Relaxed structures from a DFT study of interstitial O at the C core of the basal 30° Shockley partial in SiC (P63mc)

They can include metastable forms and reference structures, such as a clean host or a free molecule. Learned potentials proposed many of the starting structures, and made any amorphous part.

The defect in the dipole's cell (C448OSi448, charge +2), relaxed in r2SCAN:
897
Lattice="19.1785 -20.1684 -0.681 18.2296 20.1684 0.7312 0 0 12.3107" pbc="T T T"
C 20.725 -0.311 0.037
Si 17.145 0.313 0.049
Si 20.821 -2.201 0.149
C 15.396 -0.328 0.103
Si 11.829 0.273 0.058
C 17.267 -17.957 0.178
Si 20.835 -17.334 0.183
C 20.886 -15.443 0.241
Si 19.104 -4.729 0.237
C 19.058 -2.832 0.171
C 24.451 -2.793 0.204
Si 15.488 -2.216 0.202
Si 26.234 -2.17 0.237
C 15.552 -15.434 0.277
Si 19.115 -14.808 0.252
C 19.141 -12.913 0.286
C 24.502 -12.93 0.313
Si 15.588 -12.284 0.321
Si 20.927 -12.291 0.289
C 15.592 -10.402 0.323
C 20.932 -10.398 0.303
Si 17.369 -9.77 0.302
Si 22.714 -9.767 0.325
C 17.361 -7.877 0.287
C 22.706 -7.862 0.322
Si 15.581 -7.257 0.3
Si 20.917 -7.246 0.289
C 15.561 -5.372 0.275
C 20.899 -5.352 0.25
Si 13.778 -4.75 0.312
Si 24.476 -4.704 0.287
C 13.738 -2.856 0.279
Si 10.241 -2.326 0.313
C 13.806 -12.903 0.361
C 10.257 -10.392 0.425
C 26.289 -10.409 0.388
Si 12.037 -9.771 0.374
C 12.032 -7.892 0.355
Si 10.252 -7.283 0.413
Si 26.284 -7.225 0.395
C 10.247 -5.414 0.413
C 26.281 -5.307 0.363
Si 8.573 0.134 0.44
Si 28.072 -9.777 0.454
C 28.067 -7.86 0.477
Si 8.474 -4.788 0.481
Si 29.89 -4.71 0.534
C 8.474 -2.91 0.505
C 31.667 -5.348 0.588
C 3.213 -2.848 0.649
C 29.924 -2.796 0.584
Si 4.993 -2.229 0.628
C 8.659 1.976 0.65
Si 31.745 -2.199 0.671
C 5.067 -0.333 0.719
C 31.842 -0.297 0.809
Si 3.32 0.309 0.756
Si 35.419 0.322 0.82
Si 30.128 0.376 0.865
C 3.423 2.2 0.859
Si 6.977 2.777 0.883
Si 33.746 2.85 0.947
C 30.208 2.246 1.01
C 7.09 4.674 0.995
Si 5.303 5.335 0.961
Si 7.114 7.851 1.042
Si 28.5 2.946 1.147
Si 10.707 5.276 1.135
Si 32.024 5.382 1.062
C 10.692 7.199 1.131
C 28.479 4.794 1.166
C 26.71 7.293 1.237
Si 12.474 7.848 1.217
Si 28.487 7.909 1.173
C 12.465 9.751 1.221
Si 24.926 10.401 1.227
C 24.928 12.279 1.218
Si 12.472 12.918 1.245
C 25 2.267 1.338
C 12.507 4.684 1.281
C 23.185 4.756 1.336
Si 16.081 5.351 1.345
Si 26.706 5.423 1.251
C 16.056 7.247 1.296
C 21.386 7.266 1.318
Si 17.83 7.878 1.314
Si 23.153 7.9 1.291
C 17.819 9.766 1.296
C 23.15 9.776 1.266
Si 14.249 10.388 1.266
Si 19.596 10.4 1.294
C 14.251 12.292 1.28
C 19.602 12.292 1.295
Si 17.827 12.915 1.304
Si 23.156 12.906 1.264
C 17.849 14.805 1.33
C 23.169 14.785 1.291
Si 16.079 15.436 1.328
Si 21.406 15.428 1.325
C 14.347 2.193 1.445
C 19.714 2.216 1.446
Si 12.526 2.789 1.391
Si 17.921 2.839 1.445
Si 23.212 2.877 1.392
C 17.871 4.727 1.374
Si 21.402 5.378 1.356
C 16.125 17.333 1.385
Si 17.919 17.962 1.401
Si 25.093 0.393 1.492
C 17.994 19.858 1.478
C 18.065 -0.321 1.591
C 23.383 -0.295 1.562
Si 14.447 0.303 1.613
Si 19.809 0.322 1.555
C 19.927 -17.96 1.706
Si 18.168 -17.327 1.725
C 16.395 -2.843 1.74
C 21.74 -2.82 1.709
Si 18.15 -2.21 1.697
Si 23.508 -2.189 1.71
C 12.649 -0.334 1.706
O 9.601 1.804 1.719
C 18.214 -15.439 1.784
Si 16.45 -14.801 1.815
Si 21.794 -14.817 1.791
C 16.471 -12.911 1.85
C 21.819 -12.918 1.825
Si 18.254 -12.288 1.831
Si 23.607 -12.298 1.85
C 18.26 -10.4 1.839
Si 20.039 -9.768 1.839
C 14.693 -7.879 1.847
C 20.03 -7.871 1.828
Si 18.246 -7.252 1.819
C 18.226 -5.363 1.786
C 23.584 -5.336 1.826
Si 16.439 -4.736 1.797
Si 21.782 -4.721 1.784
C 27.191 -2.743 1.84
Si 12.819 -2.222 1.809
Si 12.925 -12.271 1.91
C 12.926 -10.398 1.904
C 23.61 -10.399 1.87
Si 14.703 -9.768 1.865
Si 25.394 -9.769 1.916
C 25.388 -7.853 1.923
Si 12.912 -7.261 1.882
Si 23.597 -7.238 1.865
C 12.892 -5.376 1.866
Si 11.11 -4.753 1.935
Si 27.184 -4.682 1.912
C 11.06 -2.827 1.935
Si 9.364 -9.771 1.973
C 9.362 -7.898 1.958
Si 7.588 -7.274 2.016
Si 28.966 -7.235 2.032
C 7.596 -5.401 2.034
C 28.972 -5.32 2.045
Si 5.836 -4.751 2.092
Si 32.579 -4.726 2.148
C 5.872 -2.859 2.144
Si 7.661 -2.256 2.094
Si 29.016 -2.188 2.116
C 7.821 -0.363 2.146
C 32.621 -2.823 2.208
Si 2.344 -2.21 2.199
Si 34.427 -2.203 2.248
C 2.413 -0.316 2.273
C 29.149 -0.273 2.348
C 34.503 -0.306 2.342
Si 0.664 0.318 2.298
Si 6.026 0.28 2.25
Si 32.755 0.335 2.372
C 6.136 2.171 2.438
Si 4.347 2.817 2.421
C 32.842 2.22 2.479
C 4.395 4.71 2.483
Si 31.106 2.875 2.554
C 31.124 4.753 2.606
Si 8.009 5.293 2.567
C 8.014 7.21 2.586
C 27.593 2.336 2.711
C 9.823 4.657 2.67
Si 29.372 5.419 2.691
C 29.374 7.289 2.7
Si 9.797 7.842 2.659
C 9.789 9.751 2.684
Si 11.571 10.388 2.75
Si 27.604 0.541 2.758
C 25.826 4.792 2.812
Si 13.406 5.333 2.825
C 13.38 7.235 2.774
C 24.044 7.283 2.828
Si 15.158 7.868 2.822
Si 25.816 7.909 2.781
C 15.145 9.762 2.812
C 20.486 9.771 2.832
C 25.816 9.777 2.758
Si 16.926 10.396 2.832
Si 22.261 10.404 2.81
C 11.569 12.3 2.771
C 16.93 12.293 2.839
C 22.266 12.289 2.806
Si 15.152 12.915 2.827
Si 20.494 12.915 2.834
Si 9.993 2.804 2.936
Si 25.821 2.936 2.856
C 15.201 4.715 2.888
C 20.531 4.737 2.908
Si 18.746 5.364 2.905
Si 24.047 5.405 2.859
C 18.724 7.256 2.861
Si 20.493 7.888 2.854
C 15.173 14.809 2.852
C 20.513 14.8 2.86
Si 18.747 15.435 2.877
C 18.789 17.329 2.93
C 11.751 2.176 3.035
C 17.05 2.207 2.994
C 22.361 2.231 2.95
Si 15.251 2.826 2.974
Si 20.575 2.851 2.971
C 15.406 -0.329 3.146
C 20.709 -0.312 3.111
C 26.039 -0.268 3.088
Si 17.152 0.312 3.105
Si 22.447 0.338 3.075
C 19.053 -2.833 3.25
Si 20.815 -2.202 3.228
C 17.265 -17.957 3.252
Si 20.836 -17.334 3.258
C 20.887 -15.443 3.318
Si 19.116 -14.808 3.329
C 15.562 -5.373 3.349
C 20.897 -5.354 3.328
Si 19.103 -4.729 3.315
C 13.74 -2.86 3.333
C 24.444 -2.796 3.284
Si 15.49 -2.218 3.265
Si 26.225 -2.168 3.322
Si 11.818 0.276 3.329
C 15.551 -15.433 3.352
C 13.806 -12.901 3.437
C 19.141 -12.913 3.364
C 24.502 -12.925 3.39
Si 15.588 -12.283 3.396
Si 20.927 -12.291 3.366
C 15.592 -10.402 3.398
C 20.932 -10.399 3.38
Si 12.037 -9.77 3.449
Si 17.37 -9.77 3.378
Si 22.714 -9.768 3.403
C 12.033 -7.89 3.431
C 17.361 -7.877 3.363
C 22.706 -7.864 3.399
Si 15.581 -7.257 3.377
Si 20.917 -7.247 3.366
C 26.279 -5.308 3.443
Si 13.78 -4.752 3.383
Si 24.473 -4.705 3.367
C 10.257 -10.39 3.502
C 26.29 -10.408 3.464
Si 28.072 -9.775 3.532
Si 10.252 -7.282 3.481
Si 26.283 -7.225 3.473
C 10.247 -5.413 3.484
C 28.067 -7.858 3.554
Si 8.476 -4.785 3.571
Si 29.888 -4.704 3.614
C 8.476 -2.91 3.624
Si 10.23 -2.302 3.582
C 31.666 -5.345 3.665
C 3.215 -2.846 3.72
C 29.918 -2.787 3.666
Si 4.996 -2.222 3.699
Si 31.738 -2.194 3.75
C 5.077 -0.328 3.766
Si 3.326 0.309 3.814
Si 8.618 0.295 3.796
C 31.826 -0.292 3.889
Si 35.417 0.323 3.893
C 3.425 2.199 3.934
Si 30.1 0.38 3.985
Si 7.057 2.812 4.031
Si 33.744 2.851 4.023
Si 5.302 5.341 4.039
C 30.196 2.253 4.091
C 7.087 4.699 4.08
Si 32.023 5.383 4.14
Si 7.115 7.853 4.12
C 10.232 -0.489 4.15
C 8.834 2.174 4.197
Si 28.48 2.952 4.248
C 28.48 4.805 4.242
Si 10.73 5.328 4.241
C 10.702 7.228 4.216
Si 28.486 7.912 4.249
Si 26.706 5.427 4.331
C 26.709 7.297 4.314
Si 12.484 7.86 4.298
C 12.469 9.76 4.3
C 23.15 9.777 4.344
Si 14.252 10.393 4.343
Si 24.926 10.403 4.303
C 24.928 12.281 4.293
Si 12.471 12.921 4.323
Si 23.157 12.91 4.339
C 24.989 2.259 4.416
C 12.532 4.712 4.374
C 23.182 4.756 4.414
Si 16.082 5.352 4.426
Si 21.401 5.378 4.434
C 16.056 7.249 4.374
C 21.385 7.266 4.396
Si 17.83 7.879 4.392
Si 23.152 7.902 4.369
C 17.819 9.767 4.374
Si 19.597 10.401 4.372
C 14.252 12.296 4.357
C 19.602 12.293 4.373
Si 17.827 12.916 4.382
C 17.848 14.806 4.407
C 23.171 14.792 4.361
Si 16.079 15.437 4.405
Si 21.408 15.431 4.4
C 14.416 2.198 4.546
C 19.713 2.215 4.526
Si 12.628 2.82 4.516
Si 17.922 2.837 4.526
Si 23.211 2.874 4.471
C 17.872 4.726 4.454
C 16.124 17.334 4.46
Si 17.919 17.962 4.478
C 23.35 -0.295 4.623
Si 19.8 0.32 4.635
Si 25.069 0.373 4.572
C 17.992 19.858 4.554
C 18.048 -0.319 4.673
Si 14.553 0.301 4.689
C 19.928 -17.961 4.781
Si 18.168 -17.328 4.801
C 16.384 -2.84 4.818
C 21.732 -2.824 4.786
Si 18.143 -2.209 4.776
Si 23.496 -2.186 4.785
C 12.864 -0.362 4.772
C 18.214 -15.439 4.861
Si 16.449 -14.801 4.892
Si 21.79 -14.813 4.869
C 16.47 -12.91 4.927
C 21.817 -12.915 4.903
Si 18.253 -12.288 4.908
Si 23.607 -12.297 4.928
C 18.259 -10.4 4.916
C 23.61 -10.398 4.949
Si 14.708 -9.773 4.943
Si 20.038 -9.769 4.916
C 14.705 -7.891 4.925
C 20.029 -7.871 4.906
Si 18.245 -7.252 4.897
Si 23.596 -7.239 4.943
C 12.927 -5.415 4.943
C 18.222 -5.363 4.864
C 23.581 -5.339 4.904
Si 16.435 -4.735 4.875
Si 21.779 -4.722 4.862
C 27.19 -2.74 4.916
Si 12.877 -2.255 4.886
Si 12.926 -12.268 4.987
C 12.928 -10.394 4.981
Si 25.394 -9.768 4.994
C 9.365 -7.89 5.035
C 25.388 -7.852 5.002
Si 12.93 -7.281 4.959
Si 11.153 -4.831 5.01
Si 27.185 -4.676 4.991
C 11.168 -3 5.007
Si 9.366 -9.767 5.05
Si 7.587 -7.275 5.093
Si 28.966 -7.232 5.11
C 7.588 -5.404 5.111
C 28.971 -5.319 5.122
Si 5.827 -4.755 5.169
Si 32.58 -4.725 5.225
C 5.842 -2.869 5.222
Si 7.602 -2.242 5.171
Si 29.014 -2.16 5.207
C 7.62 -0.347 5.249
C 32.625 -2.823 5.28
Si 2.35 -2.21 5.275
Si 34.428 -2.203 5.323
C 2.429 -0.315 5.347
Si 5.93 0.303 5.339
C 34.51 -0.305 5.413
Si 0.669 0.317 5.372
Si 32.765 0.337 5.444
C 29.14 -0.257 5.472
C 6.098 2.188 5.512
Si 4.332 2.829 5.497
C 32.842 2.223 5.553
Si 31.103 2.877 5.631
C 4.388 4.719 5.559
Si 8.012 5.313 5.643
C 9.814 4.668 5.73
C 31.125 4.756 5.682
C 8.014 7.224 5.667
Si 9.798 7.854 5.743
C 27.586 2.376 5.783
Si 9.814 2.755 5.755
Si 29.375 5.43 5.764
C 29.377 7.298 5.775
C 9.789 9.759 5.763
C 25.817 9.78 5.835
Si 11.572 10.393 5.828
C 11.569 12.303 5.849
C 10.248 -0.504 5.886
Si 25.83 2.94 5.92
C 25.821 4.801 5.888
Si 13.413 5.345 5.914
Si 24.047 5.408 5.936
C 13.385 7.243 5.859
C 18.725 7.257 5.938
C 24.043 7.286 5.905
Si 15.162 7.872 5.902
Si 20.494 7.888 5.932
Si 25.816 7.912 5.858
C 15.147 9.765 5.89
C 20.487 9.772 5.91
Si 16.928 10.397 5.91
Si 22.262 10.405 5.887
C 16.931 12.294 5.917
C 22.267 12.292 5.882
Si 15.153 12.916 5.905
Si 20.494 12.916 5.911
C 15.174 14.81 5.929
C 20.514 14.802 5.936
C 11.662 2.166 6.003
C 22.363 2.229 6.031
C 15.207 4.72 5.975
C 20.533 4.736 5.987
Si 18.748 5.364 5.984
Si 18.747 15.436 5.954
C 18.791 17.331 6.006
C 25.946 -0.287 6.094
Si 22.448 0.336 6.148
Si 27.58 0.559 6.138
C 17.062 2.208 6.087
Si 15.27 2.829 6.071
Si 20.578 2.85 6.051
C 20.709 -0.313 6.192
Si 11.876 0.271 6.219
Si 17.157 0.313 6.21
C 17.264 -17.957 6.328
Si 20.83 -17.334 6.335
C 19.052 -2.834 6.326
Si 20.813 -2.203 6.305
C 15.41 -0.329 6.264
C 15.55 -15.433 6.43
C 20.884 -15.443 6.395
Si 19.114 -14.808 6.406
C 19.14 -12.913 6.441
Si 20.926 -12.291 6.444
C 17.362 -7.878 6.442
Si 20.917 -7.247 6.444
C 15.563 -5.374 6.431
C 20.896 -5.354 6.406
Si 19.102 -4.73 6.392
Si 24.469 -4.706 6.444
C 13.746 -2.862 6.435
C 24.43 -2.804 6.358
Si 15.495 -2.218 6.359
Si 26.203 -2.152 6.376
C 13.805 -12.901 6.515
C 24.503 -12.929 6.468
Si 15.587 -12.283 6.475
C 15.592 -10.402 6.478
C 20.932 -10.399 6.458
C 26.289 -10.405 6.543
Si 12.038 -9.77 6.529
Si 17.37 -9.77 6.457
Si 22.714 -9.767 6.481
C 12.033 -7.891 6.509
C 22.706 -7.863 6.478
Si 15.582 -7.258 6.455
C 26.278 -5.304 6.521
Si 13.782 -4.753 6.467
Si 10.249 -2.312 6.478
C 10.258 -10.39 6.58
Si 28.071 -9.771 6.611
C 28.066 -7.855 6.632
Si 10.253 -7.282 6.567
Si 26.283 -7.222 6.552
C 10.249 -5.412 6.567
Si 8.478 -4.783 6.635
C 31.67 -5.347 6.743
Si 29.894 -4.705 6.689
C 8.485 -2.905 6.664
C 29.933 -2.798 6.739
Si 8.663 0.251 6.712
C 3.212 -2.846 6.802
Si 4.993 -2.224 6.782
Si 31.752 -2.194 6.825
C 5.065 -0.331 6.872
Si 3.317 0.309 6.908
C 31.872 -0.295 6.963
Si 35.416 0.322 6.968
Si 30.148 0.355 7.035
C 3.415 2.2 7.01
Si 7.048 2.783 7.084
Si 33.743 2.851 7.099
Si 5.304 5.335 7.115
C 8.848 2.112 7.162
C 30.201 2.248 7.165
C 7.092 4.683 7.15
Si 32.022 5.384 7.216
Si 7.114 7.857 7.199
Si 28.487 2.984 7.296
C 28.491 4.831 7.318
Si 10.712 5.309 7.3
C 10.698 7.221 7.292
Si 28.488 7.911 7.327
C 12.511 4.693 7.44
Si 26.71 5.431 7.403
C 26.709 7.3 7.391
Si 12.48 7.861 7.377
Si 23.153 7.901 7.446
C 12.467 9.76 7.378
C 23.15 9.776 7.422
Si 14.251 10.393 7.421
Si 19.597 10.401 7.449
Si 24.926 10.402 7.381
C 14.253 12.295 7.435
C 19.602 12.293 7.45
C 24.927 12.279 7.37
Si 12.473 12.921 7.401
Si 23.157 12.909 7.417
C 23.17 14.79 7.442
C 25.002 2.254 7.492
Si 12.54 2.792 7.548
Si 23.221 2.871 7.548
C 17.876 4.728 7.534
C 23.185 4.754 7.492
Si 16.087 5.356 7.507
Si 21.403 5.377 7.513
C 16.06 7.251 7.454
C 21.386 7.265 7.474
Si 17.832 7.88 7.471
C 17.82 9.768 7.452
Si 17.827 12.916 7.459
C 17.848 14.806 7.484
Si 16.079 15.437 7.482
Si 21.406 15.43 7.479
C 16.123 17.335 7.536
Si 25.07 0.361 7.632
C 14.357 2.193 7.606
C 19.719 2.215 7.609
Si 17.93 2.84 7.61
Si 17.917 17.963 7.553
C 17.99 19.858 7.627
C 23.351 -0.299 7.716
Si 19.812 0.321 7.718
C 18.069 -0.322 7.756
Si 14.459 0.3 7.775
C 19.92 -17.96 7.857
Si 18.163 -17.327 7.878
C 18.212 -15.439 7.939
Si 21.791 -14.817 7.945
C 18.226 -5.364 7.943
Si 21.779 -4.722 7.94
C 16.397 -2.845 7.898
C 21.732 -2.824 7.866
Si 18.152 -2.211 7.856
Si 23.498 -2.189 7.863
C 12.669 -0.351 7.861
Si 16.448 -14.801 7.97
C 16.47 -12.911 8.005
C 21.818 -12.917 7.98
Si 18.253 -12.288 7.986
Si 23.607 -12.298 8.004
C 18.259 -10.401 7.994
C 23.61 -10.399 8.026
Si 14.704 -9.768 8.021
Si 20.039 -9.769 7.994
C 14.695 -7.879 8.003
C 20.031 -7.872 7.984
Si 12.914 -7.263 8.037
Si 18.247 -7.252 7.975
Si 23.596 -7.237 8.022
C 12.895 -5.379 8.021
C 23.581 -5.337 7.984
Si 16.44 -4.738 7.954
C 27.205 -2.722 7.983
Si 12.829 -2.233 7.965
Si 12.926 -12.269 8.066
C 12.928 -10.396 8.059
Si 9.365 -9.772 8.128
Si 25.393 -9.767 8.072
C 9.362 -7.901 8.111
C 25.387 -7.851 8.08
Si 11.113 -4.758 8.089
Si 27.19 -4.667 8.063
C 11.068 -2.834 8.091
Si 7.588 -7.278 8.168
Si 28.966 -7.231 8.188
C 7.594 -5.406 8.183
C 28.974 -5.319 8.199
Si 5.834 -4.754 8.245
Si 7.658 -2.268 8.242
Si 32.582 -4.726 8.303
C 5.868 -2.862 8.296
Si 29.05 -2.17 8.279
C 7.812 -0.378 8.301
C 32.628 -2.825 8.362
Si 2.339 -2.211 8.351
Si 34.432 -2.203 8.403
C 2.403 -0.317 8.422
Si 0.656 0.318 8.45
Si 6.011 0.279 8.401
C 34.519 -0.307 8.497
Si 32.774 0.332 8.527
Si 27.646 0.555 8.519
C 29.279 -0.293 8.572
C 6.106 2.167 8.574
C 32.847 2.22 8.633
Si 4.331 2.815 8.566
C 4.391 4.71 8.635
Si 31.108 2.873 8.701
Si 8.004 5.306 8.715
C 8.011 7.22 8.742
Si 9.778 2.725 8.75
C 9.796 4.647 8.789
C 31.127 4.754 8.761
Si 29.377 5.429 8.845
Si 9.795 7.849 8.817
C 9.788 9.756 8.84
C 27.626 2.372 8.863
C 13.382 7.236 8.931
C 29.377 7.297 8.859
Si 25.817 7.909 8.936
C 25.816 9.777 8.913
Si 11.571 10.392 8.906
C 11.569 12.302 8.926
Si 25.855 2.932 8.99
C 15.2 4.717 9.045
C 25.831 4.794 8.963
Si 13.403 5.334 8.979
Si 24.053 5.404 9.011
C 18.726 7.257 9.017
C 24.045 7.283 8.983
Si 15.159 7.869 8.979
Si 20.495 7.888 9.01
C 15.146 9.763 8.967
C 20.487 9.771 8.987
Si 16.927 10.396 8.987
Si 22.261 10.404 8.964
C 16.931 12.293 8.994
C 22.266 12.288 8.959
Si 15.153 12.914 8.983
Si 20.493 12.914 8.988
C 15.175 14.809 9.008
C 20.511 14.8 9.013
Si 18.745 15.435 9.031
C 11.609 2.139 9.075
C 22.367 2.229 9.11
Si 15.246 2.826 9.133
Si 20.581 2.85 9.131
C 20.535 4.736 9.066
Si 18.75 5.364 9.063
C 18.785 17.329 9.083
C 26.078 -0.246 9.202
Si 22.457 0.339 9.233
C 17.047 2.207 9.155
C 15.406 -0.332 9.308
C 20.718 -0.312 9.28
Si 17.152 0.312 9.267
C 17.266 -17.957 9.41
Si 20.825 -17.333 9.408
C 19.056 -2.833 9.409
C 24.452 -2.789 9.432
Si 15.491 -2.221 9.424
Si 20.818 -2.202 9.386
C 15.552 -15.433 9.509
C 20.884 -15.443 9.473
Si 19.113 -14.808 9.484
C 19.14 -12.913 9.519
C 24.499 -12.927 9.545
Si 20.926 -12.291 9.521
C 20.932 -10.399 9.536
Si 17.37 -9.77 9.534
C 17.362 -7.878 9.519
Si 15.582 -7.259 9.533
Si 20.917 -7.247 9.523
C 15.563 -5.374 9.506
C 20.897 -5.353 9.486
Si 13.781 -4.755 9.54
Si 19.103 -4.73 9.472
Si 24.478 -4.699 9.518
C 13.743 -2.864 9.492
Si 26.236 -2.136 9.454
Si 11.791 0.253 9.457
C 13.806 -12.902 9.594
Si 15.587 -12.284 9.552
C 15.592 -10.402 9.553
C 26.288 -10.407 9.621
Si 12.038 -9.772 9.605
Si 22.714 -9.767 9.559
C 12.034 -7.894 9.587
C 22.706 -7.864 9.556
Si 10.253 -7.288 9.635
Si 26.285 -7.222 9.627
C 10.248 -5.422 9.637
C 26.282 -5.303 9.594
C 10.257 -10.391 9.659
Si 28.071 -9.775 9.688
C 28.067 -7.858 9.709
Si 8.475 -4.803 9.72
Si 10.226 -2.326 9.732
C 31.671 -5.351 9.821
Si 29.895 -4.713 9.768
C 8.473 -2.938 9.765
C 29.937 -2.81 9.824
Si 4.985 -2.231 9.849
C 3.207 -2.849 9.872
Si 31.754 -2.196 9.908
C 5.052 -0.336 9.907
Si 8.58 0.241 9.932
Si 3.308 0.308 9.962
C 31.876 -0.297 10.057
Si 35.42 0.321 10.053
Si 30.152 0.361 10.093
C 3.406 2.199 10.079
Si 7.016 2.795 10.142
C 8.783 2.125 10.159
C 30.219 2.242 10.247
Si 33.746 2.85 10.178
C 7.078 4.689 10.225
Si 5.297 5.338 10.192
C 10.209 -0.518 10.286
Si 32.024 5.382 10.294
Si 7.112 7.854 10.275
Si 28.508 2.951 10.361
C 28.489 4.805 10.402
Si 10.703 5.296 10.363
C 10.694 7.211 10.364
Si 28.488 7.91 10.407
C 24.928 12.279 10.448
C 12.507 4.69 10.506
Si 26.713 5.423 10.479
C 16.057 7.247 10.53
C 26.711 7.294 10.469
Si 12.476 7.852 10.45
Si 17.83 7.878 10.548
Si 23.154 7.9 10.523
C 12.466 9.754 10.455
C 17.819 9.767 10.529
C 23.151 9.776 10.499
Si 14.25 10.389 10.499
Si 19.597 10.4 10.527
Si 24.926 10.401 10.459
C 14.253 12.292 10.513
C 19.602 12.292 10.528
Si 12.473 12.918 10.479
Si 17.827 12.915 10.537
Si 23.156 12.906 10.492
C 23.167 14.785 10.513
C 25.008 2.269 10.565
Si 12.535 2.796 10.608
Si 23.221 2.876 10.622
C 17.871 4.726 10.61
C 23.187 4.755 10.568
Si 16.081 5.351 10.581
Si 21.405 5.378 10.59
C 21.387 7.266 10.552
C 17.849 14.805 10.563
Si 16.079 15.436 10.561
Si 21.404 15.428 10.554
C 16.125 17.334 10.617
Si 17.919 17.962 10.634
Si 25.117 0.395 10.684
C 14.359 2.193 10.675
C 19.712 2.215 10.683
Si 17.919 2.837 10.682
C 17.994 19.858 10.712
C 18.051 -0.319 10.832
C 23.398 -0.293 10.793
Si 14.529 0.298 10.837
Si 19.804 0.321 10.795
C 19.928 -17.961 10.939
C 21.745 -2.819 10.942
Si 18.144 -2.209 10.933
Si 23.514 -2.187 10.938
C 12.835 -0.361 10.923
Si 18.168 -17.328 10.959
C 18.214 -15.44 11.018
Si 16.45 -14.802 11.048
Si 21.788 -14.812 11.024
C 18.223 -5.362 11.021
Si 16.435 -4.736 11.032
Si 21.784 -4.72 11.017
C 16.385 -2.84 10.976
Si 12.868 -2.256 11.038
C 16.47 -12.911 11.083
C 21.816 -12.915 11.058
Si 12.926 -12.271 11.144
Si 18.253 -12.288 11.064
Si 23.606 -12.298 11.083
C 12.928 -10.398 11.137
C 18.259 -10.4 11.072
C 23.61 -10.399 11.104
Si 14.708 -9.774 11.098
Si 20.038 -9.769 11.072
Si 25.394 -9.768 11.15
C 14.705 -7.893 11.08
C 20.029 -7.871 11.062
Si 12.93 -7.284 11.115
Si 18.245 -7.252 11.053
Si 23.598 -7.236 11.098
C 12.928 -5.418 11.099
C 23.586 -5.334 11.058
Si 27.187 -4.677 11.141
C 27.198 -2.735 11.066
Si 9.366 -9.769 11.206
C 9.364 -7.893 11.191
C 25.388 -7.852 11.156
Si 7.586 -7.279 11.249
Si 11.152 -4.841 11.164
C 11.165 -3.014 11.158
Si 28.966 -7.236 11.265
C 7.585 -5.41 11.266
C 28.972 -5.324 11.277
Si 5.818 -4.769 11.323
Si 7.579 -2.297 11.301
Si 29.026 -2.187 11.343
C 7.559 -0.432 11.336
Si 32.582 -4.728 11.381
C 5.822 -2.892 11.372
C 32.628 -2.828 11.443
Si 2.349 -2.212 11.431
Si 34.432 -2.204 11.483
C 2.427 -0.316 11.505
Si 0.669 0.316 11.531
Si 5.9 0.283 11.475
C 29.179 -0.278 11.581
C 34.517 -0.308 11.58
Si 32.775 0.333 11.604
C 6.061 2.175 11.629
Si 4.309 2.826 11.636
C 32.85 2.22 11.714
Si 9.77 2.723 11.714
C 4.385 4.717 11.713
Si 31.114 2.875 11.777
C 31.127 4.752 11.84
Si 7.999 5.3 11.79
C 8.008 7.215 11.819
Si 27.62 0.54 11.9
C 27.604 2.335 11.931
C 9.79 4.637 11.862
Si 29.375 5.42 11.921
C 29.376 7.29 11.937
Si 9.794 7.84 11.893
C 9.788 9.75 11.917
C 10.217 -0.529 12.009
C 25.83 4.792 12.043
C 13.378 7.229 12.007
Si 25.818 7.908 12.013
C 15.144 9.76 12.045
C 25.817 9.778 11.991
Si 11.57 10.387 11.983
Si 22.262 10.404 12.042
C 11.569 12.299 12.004
C 22.267 12.29 12.038
C 11.614 2.16 12.132
Si 25.83 2.937 12.076
C 15.196 4.714 12.122
C 20.534 4.736 12.141
Si 13.398 5.325 12.055
Si 18.748 5.364 12.138
Si 24.05 5.405 12.09
C 18.725 7.256 12.094
C 24.046 7.282 12.061
Si 15.156 7.866 12.055
Si 20.494 7.888 12.087
C 20.487 9.771 12.065
Si 16.926 10.394 12.065
C 16.93 12.291 12.072
Si 15.153 12.913 12.06
Si 20.494 12.915 12.067
C 15.175 14.807 12.086
C 20.514 14.801 12.092
Si 18.747 15.435 12.11
C 17.041 2.207 12.232
C 22.369 2.23 12.183
Si 15.238 2.824 12.208
Si 20.578 2.85 12.204
C 18.79 17.33 12.163
C 26.068 -0.264 12.326
Si 22.468 0.341 12.305
